First-principles data

Compound & Space group & Method & Calculated electronic band gap [eV] & experiment \\
\hline
Sc$_{2}$Hf$_{5}$O$_{13}$ & P1, No. 1 & HSE06 & 5.55 & - \\
BiCdSe2Cl & Pnma & r2SCAN+D3 & 1.96 & - \\
KSr$_{3}$NbO$_{6}$ & R-3c, No. 167 & r2SCAN & 3.91 & - \\
BaAg$_{2}$GeS$_{4}$ & I-42m, No. 121 & an optimally tuned hybrid with spin-orbit coupling & 2.06 & band gap = 2.02 eV (tetragonal) \\
Co$_2$Mn$_3$NaO$_8$ & #12 & r2SCAN & 0.11 & - \\
Y2MgHfS6 & P21/c & HSE06 & 2.73 & - \\
Ca2Al2O5 & Ima2 & evGW0 & 6.70 & - \\
Tl$_{2}$ZnI$_{4}$ & P2$_{1}$, No. 4 & r2SCAN+rVV10 & 3.11 & - \\
UCuSi & P6$_{3}$/mmc, No. 194 & r2SCAN & 0.00 & - \\
CeNi$_{2}$B$_{2}$N & I4/mmm, No. 139 & r2SCAN & 0.00 & - \\
BaMnSbP & P4/nmm, No. 129 & r2SCAN & 0.00 & - \\
LuYCl6 & C2 & r2SCAN0 & 7.39 & - \\
PaCCl & P4/nmm, No. 129 & r2SCAN+rVV10 & 0.90 & - \\
NaInTe$_{2}$ & I4/mcm, No. 140 & HSEsol & 1.34 & - \\
PdPtBr4 & P41 & HSE06+D3 & 2.05 & - \\
HfI$_{3}$ & C2/m, No. 12 & HSE06 & 1.01 & - \\